At the r2SCAN level, a neutral F vacancy (5-fold site) in FrTl2F7 (Cmmm) (30-atom cell, from the pure elements) shows an E<sub>form</sub> of 2.95 eV. According to HSE06, a neutral Se interstitial in KCr5Se8 (C2/m) (28-atom cell, from the pure elements) (remark: doubtful: it includes the strain energy of another functional's geometry) has an E<sub>form</sub> of 2.06 eV. According to PET-OMat-S (machine-learned potential), a neutral Na interstitial in Cs2NaAsBr6 (Fm-3m) (30-atom cell, from the pure elements) has an E<sub>form</sub> of -0.85 eV. According to PET-OMat-S (machine-learned potential), a neutral Mo monovacancy (V<sub>Mo</sub>) (site 4 of 4) in tantalum molybdenum nitride (TaMo<sub>4</sub>N<sub>5</sub>) (Amm2) (50-atom cell, from the pure elements) has an E<sub>form</sub> of -0.45 eV.